First-principles data

[r²SCAN] hafnium(IV) oxide (Pca2_1), Y_Hf-H_i associate, charge +1, C1 symmetry, local vibrational mode: the 2nd highest of 2, a bend or wag of H across its bond to O: fractional contribution of the defect's hydrogen atom to the kinetic energy of the mode = 0.93, squared amplitude of the normalised mass-weighted eigenvector on one O atom at a distance of 0.97 Å from the defect H = 0.04